Calculations on InAlS3 (R3c) with PBEsol yield an electron effective mass of 0.14 electron masses.
Calculations on rhombohedral ordered Cd₀.₇₅Zn₀.₂₅Te (R3m) with r²SCAN yield an electron effective mass of 0.10 electron masses.
Calculations on Al6NP5 (Pmm2) with PBEsol (remark: doubtful: the gap is so narrow that the bands may be inverted) yield an electron effective mass of 0.23 electron masses.
With LDA+U, we obtain for trigonal Ba1 F6 Ni1 Zn1 (P312) an electron effective mass of 0.51 electron masses.
With MS1, we obtain for hexagonal As1 Na3 Sb2 Sr3 (P6̄2m) an electron effective mass of 0.21 electron masses.
Calculations on orthorhombic ordered CaCd₀.₅Zn₀.₅TeSe (Pmm2) with PBEsol+D3(BJ)+SOC yield an electron effective mass of 0.18 electron masses.
Calculations on BaHfN2 (I-42d) with mBEEF yield an electron effective mass of 0.85 electron masses.
With PBEsol, we obtain for tetragonal As1 Ca2 Li1 O1 (P4/mmm) an electron effective mass of 0.15 electron masses.
With PBEsol, we obtain for tetragonal ordered CdS₀.₅Se₀.₂₅Te₀.₂₅ (I4̄2m) an electron effective mass of 0.07 electron masses.
Calculations on trigonal ordered Sn₀.₈Ge₀.₂S₀.₈Se₁.₂ (P3m1) with MGGAC yield an electron effective mass of 0.56 electron masses.
Calculations on Ag2Mg2In2TeSe5 (P1) with HISS+SOC yield an electron effective mass of 0.16 electron masses.
Calculations on rhombohedral Cu1 O1 S1 Y1 (R3̄m) with r²SCAN yield an electron effective mass of 0.98 electron masses.
With HSE06, we obtain for tetragonal ordered Mg₀.₂₅Hg₀.₅Zn₀.₂₅Se (P4̄2m) an electron effective mass of 0.10 electron masses.
With HSE06, we obtain for wolframite-type magnesium molybdate an electron effective mass of 1.68 electron masses.
With PBEsol, we obtain for triclinic Se9 W2 Y2 (P1̄) (remark: doubtful: the gap is so narrow that the bands may be inverted) an electron effective mass of 1.54 electron masses.
With PBEsol+D3, we obtain for triclinic Ag2 B1 Ga1 Se3 Te1 (P1) an electron effective mass of 0.13 electron masses.
Calculations on trigonal Cu1 H6 Ir1 K2 (P3̄m1) with r²SCAN yield an electron effective mass of 0.71 electron masses.
Calculations on monoclinic Cs2 H1 I1 Se1 (P2₁/m) with r²SCAN yield an electron effective mass of 0.38 electron masses.
With r²SCAN, we obtain for tetragonal Ba1 F4 Hg1 (P4/mmm) an electron effective mass of 0.54 electron masses.
Calculations on hexagonal ordered Ba₀.₅Ca₀.₅O (P6₃/mmc) with HISS yield an electron effective mass of 0.67 electron masses.
Calculations on trigonal S1 Se5 Sn3 (P3m1) with rev-vdW-DF2 yield an electron effective mass of 0.27 electron masses.
Calculations on YCuTeS (Cm) with WC (remark: doubtful) yield an electron effective mass of 0.56 electron masses.
Calculations on monoclinic Br1 Cs1 H2 Sn1 (Cm) with HISS yield an electron effective mass of 0.51 electron masses.
With MS-PBEl, we obtain for trigonal C6 Si5 Ti1 (P3m1) an electron effective mass of 1.15 electron masses.